Computed values

crystal & system & theory & remark & result \\
\hline
isolated Rb⁰–Au⁰ atom pair & lowest state found, E(AB) − E(A) − E(B) & scalar-relativistic Hartree-Fock & not checked against measurements & two-body interaction energy at 0.35 Å separation 9951.9 eV; two-body interaction energy at 0.4 Å separation 6868.5 eV; two-body interaction energy at 0.45 Å separation 4837.8 eV; two-body interaction energy at 0.5 Å separation 3434.5 eV; two-body interaction energy at 0.6 Å separation 1843.1 eV; two-body interaction energy at 0.7 Å separation 1074.0 eV \\
an isolated pair of neutral Ru atoms & lowest electronic state found, relative to the separate atoms & scalar-relativistic MP2 & not checked against measurements; less sure, as one determinant describes the pair poorly; far from CCSD(T), as second order isn't enough & two-body interaction energy at 1.4 Å separation 16.39 eV \\
isolated Ca⁰–Ba⁰ atom pair & lowest state found, E(AB) − E(A) − E(B) & scalar-relativistic r2SCAN & not checked against measurements & two-body interaction energy at 1.3 Å separation 63.22 eV; two-body interaction energy at 1.4 Å separation 45.35 eV; two-body interaction energy at 1.5 Å separation 32.66 eV; two-body interaction energy at 1.6 Å separation 23.64 eV; two-body interaction energy at 1.8 Å separation 12.26 eV; two-body interaction energy at 2 Å separation 6.222 eV \\
an isolated pair of neutral B and Ar atoms & lowest electronic state found, relative to the separate atoms & scalar-relativistic ωB97M-V & not checked against measurements & two-body interaction energy at 0.7 Å separation 114.8 eV; two-body interaction energy at 0.8 Å separation 73.61 eV; two-body interaction energy at 0.9 Å separation 46.30 eV; two-body interaction energy at 1 Å separation 29.04 eV; two-body interaction energy at 1.1 Å separation 18.39 eV; two-body interaction energy at 1.2 Å separation 11.88 eV \\
isolated Fe⁰–Ga⁰ atom pair & lowest state found, E(AB) − E(A) − E(B) & scalar-relativistic r2SCAN & not checked against measurements & two-body interaction energy at 2 Å separation -1.095 eV; two-body interaction energy at 2.2 Å separation -1.795 eV \\
isolated Cu⁰–Re⁰ atom pair & lowest state found, E(AB) − E(A) − E(B) & scalar-relativistic MP2 & not checked against measurements & two-body interaction energy at 0.35 Å separation 7673.0 eV; two-body interaction energy at 0.9 Å separation 250.8 eV \\
an isolated pair of neutral Ca and Cr atoms & lowest electronic state found, relative to the separate atoms & scalar-relativistic Hartree-Fock & not checked against measurements & two-body interaction energy at 0.2 Å separation 9166.7 eV; two-body interaction energy at 0.25 Å separation 5737.1 eV; two-body interaction energy at 0.3 Å separation 3751.2 eV; two-body interaction energy at 0.35 Å separation 2523.9 eV; two-body interaction energy at 0.4 Å separation 1755.6 eV; two-body interaction energy at 0.45 Å separation 1266.4 eV \\
isolated He⁰–F⁰ atom pair & lowest state found, E(AB) − E(A) − E(B) & scalar-relativistic LDA & not checked against measurements & two-body interaction energy at 2 Å separation -0.077 eV; two-body interaction energy at 2.2 Å separation -0.058 eV \\
isolated Sr⁰–Pt⁰ atom pair & lowest state found, E(AB) − E(A) − E(B) & scalar-relativistic r2SCAN & not checked against measurements & two-body interaction energy at 0.35 Å separation 10039.7 eV; two-body interaction energy at 0.4 Å separation 6916.0 eV; two-body interaction energy at 0.45 Å separation 4861.7 eV; two-body interaction energy at 0.5 Å separation 3445.6 eV; two-body interaction energy at 0.6 Å separation 1841.9 eV; two-body interaction energy at 0.7 Å separation 1065.8 eV \\
isolated Zr⁰–Cs⁰ atom pair & lowest state found, E(AB) − E(A) − E(B) & scalar-relativistic PBE0 & not checked against measurements & two-body interaction energy at 0.8 Å separation 638.9 eV; two-body interaction energy at 0.9 Å separation 412.6 eV; two-body interaction energy at 1 Å separation 276.9 eV; two-body interaction energy at 1.1 Å separation 189.5 eV; two-body interaction energy at 1.2 Å separation 131.0 eV; two-body interaction energy at 1.3 Å separation 91.30 eV \\
isolated In⁰–I⁰ atom pair & lowest state found, E(AB) − E(A) − E(B) & scalar-relativistic r2SCAN & not checked against measurements & two-body interaction energy at 1.4 Å separation 54.42 eV; two-body interaction energy at 1.5 Å separation 36.24 eV; two-body interaction energy at 1.6 Å separation 23.88 eV; two-body interaction energy at 1.8 Å separation 9.328 eV; two-body interaction energy at 2 Å separation 2.143 eV; two-body interaction energy at 2.2 Å separation -1.358 eV \\
isolated Zn⁰–Cd⁰ atom pair & lowest state found, E(AB) − E(A) − E(B) & scalar-relativistic LDA & not checked against measurements & two-body interaction energy at 1.4 Å separation 27.40 eV; two-body interaction energy at 1.5 Å separation 17.78 eV; two-body interaction energy at 1.6 Å separation 11.58 eV; two-body interaction energy at 1.8 Å separation 4.882 eV; two-body interaction energy at 2 Å separation 1.961 eV; two-body interaction energy at 2.2 Å separation 0.672 eV \\
an isolated pair of neutral As atoms & lowest electronic state found, relative to the separate atoms & scalar-relativistic r2SCAN & not checked against measurements & two-body interaction energy at 2 Å separation -3.715 eV \\
isolated V⁰–Ge⁰ atom pair & lowest state found, E(AB) − E(A) − E(B) & scalar-relativistic Hartree-Fock & not checked against measurements & two-body interaction energy at 0.25 Å separation 7946.0 eV; two-body interaction energy at 0.3 Å separation 5160.0 eV; two-body interaction energy at 0.35 Å separation 3545.6 eV; two-body interaction energy at 0.4 Å separation 2516.9 eV; two-body interaction energy at 0.45 Å separation 1743.6 eV; two-body interaction energy at 0.5 Å separation 1236.2 eV \\
isolated Ti⁰–Br⁰ atom pair & lowest state found, E(AB) − E(A) − E(B) & scalar-relativistic r2SCAN & not checked against measurements & two-body interaction energy at 0.25 Å separation 8270.3 eV; two-body interaction energy at 0.3 Å separation 5400.2 eV; two-body interaction energy at 0.35 Å separation 3740.9 eV; two-body interaction energy at 0.4 Å separation 2613.3 eV; two-body interaction energy at 0.45 Å separation 1827.5 eV; two-body interaction energy at 0.5 Å separation 1316.5 eV \\
an isolated pair of neutral O and Kr atoms & lowest electronic state found, relative to the separate atoms & scalar-relativistic ωB97M-V & not checked against measurements & two-body interaction energy at 0.45 Å separation 826.2 eV; two-body interaction energy at 0.5 Å separation 613.4 eV; two-body interaction energy at 0.6 Å separation 358.1 eV; two-body interaction energy at 0.7 Å separation 215.1 eV; two-body interaction energy at 0.8 Å separation 127.2 eV; two-body interaction energy at 0.9 Å separation 74.13 eV \\
isolated P⁰–Fe⁰ atom pair & lowest state found, E(AB) − E(A) − E(B) & scalar-relativistic PBE0 & not checked against measurements & two-body interaction energy at 1.1 Å separation 35.27 eV; two-body interaction energy at 1.2 Å separation 21.79 eV; two-body interaction energy at 1.3 Å separation 13.10 eV; two-body interaction energy at 1.4 Å separation 7.362 eV; two-body interaction energy at 1.5 Å separation 3.703 eV; two-body interaction energy at 1.6 Å separation 1.354 eV \\
isolated C⁰–Ga⁰ atom pair & lowest state found, E(AB) − E(A) − E(B) & scalar-relativistic PBE0 & not checked against measurements & two-body interaction energy at 0.125 Å separation 8948.5 eV; two-body interaction energy at 0.15 Å separation 6460.3 eV; two-body interaction energy at 0.2 Å separation 3660.4 eV; two-body interaction energy at 0.25 Å separation 2270.4 eV; two-body interaction energy at 0.3 Å separation 1517.3 eV; two-body interaction energy at 0.35 Å separation 1067.7 eV \\
isolated P⁰–Pd⁰ atom pair & lowest state found, E(AB) − E(A) − E(B) & scalar-relativistic CCSD(T) & not checked against measurements & two-body interaction energy at 1.2 Å separation 36.27 eV; two-body interaction energy at 1.3 Å separation 21.69 eV; two-body interaction energy at 1.4 Å separation 12.55 eV; two-body interaction energy at 1.5 Å separation 6.616 eV; two-body interaction energy at 1.6 Å separation 2.861 eV; two-body interaction energy at 1.8 Å separation -0.830 eV \\
isolated Na⁰–S⁰ atom pair & lowest state found, E(AB) − E(A) − E(B) & scalar-relativistic CCSD(T) & not checked against measurements & two-body interaction energy at 0.9 Å separation 62.90 eV; two-body interaction energy at 1 Å separation 41.57 eV; two-body interaction energy at 1.1 Å separation 28.45 eV; two-body interaction energy at 1.2 Å separation 19.93 eV; two-body interaction energy at 1.3 Å separation 14.00 eV; two-body interaction energy at 1.4 Å separation 9.573 eV \\
isolated Rb⁰–Ba⁰ atom pair & lowest state found, E(AB) − E(A) − E(B) & scalar-relativistic PBE0 & not checked against measurements & two-body interaction energy at 0.8 Å separation 613.7 eV; two-body interaction energy at 0.9 Å separation 396.8 eV; two-body interaction energy at 1 Å separation 269.4 eV; two-body interaction energy at 1.1 Å separation 188.3 eV; two-body interaction energy at 1.2 Å separation 133.8 eV; two-body interaction energy at 1.3 Å separation 95.65 eV \\
an isolated pair of neutral S and Zr atoms & lowest electronic state found, relative to the separate atoms & scalar-relativistic r2SCAN & not checked against measurements & two-body interaction energy at 0.2 Å separation 11604.3 eV; two-body interaction energy at 0.25 Å separation 7102.0 eV; two-body interaction energy at 0.3 Å separation 4642.4 eV; two-body interaction energy at 0.35 Å separation 3217.7 eV; two-body interaction energy at 0.4 Å separation 2321.0 eV; two-body interaction energy at 0.45 Å separation 1668.0 eV \\
isolated As⁰–Ag⁰ atom pair & lowest state found, E(AB) − E(A) − E(B) & scalar-relativistic Hartree-Fock & not checked against measurements & two-body interaction energy at 1.4 Å separation 28.97 eV; two-body interaction energy at 1.5 Å separation 18.86 eV; two-body interaction energy at 1.6 Å separation 12.29 eV; two-body interaction energy at 1.8 Å separation 5.049 eV; two-body interaction energy at 2 Å separation 1.787 eV; two-body interaction energy at 2.2 Å separation 0.346 eV \\
isolated H⁰–Bi⁰ atom pair & lowest state found, E(AB) − E(A) − E(B) & scalar-relativistic CCSD(T) & not checked against measurements; lacks spin-orbit coupling, which matters here & two-body interaction energy at 0.5 Å separation 151.4 eV; two-body interaction energy at 0.6 Å separation 87.08 eV; two-body interaction energy at 0.7 Å separation 52.52 eV; two-body interaction energy at 0.8 Å separation 32.32 eV; two-body interaction energy at 0.9 Å separation 19.73 eV; two-body interaction energy at 1 Å separation 11.61 eV \\